Calculated properties

crystal  symmetry  system  functional  result
Al2 Cu1 K1 Mg28 O32  Cmmm  spin polarization neglected  r2SCANh  density ρ 3.72 g/cm³
Al5 As3 Se3  Pmm2  -  r²SCAN  density ρ 3.74 g/cm³; energy above the lowest-energy combination of other phases 6 meV atom⁻¹; E_coh per atom 3.90 eV per atom